Calculated properties

According to r²SCAN, Nb4Li3O12 in No. 1 has an elastic constant (C11) of 163 GPa, an elastic constant (C12) of 50.7 GPa, an elastic constant (C13) of 69.7 GPa, an elastic constant (C22) of 158 GPa, an elastic constant (C23) of 55.4 GPa and an elastic constant (C33) of 213 GPa.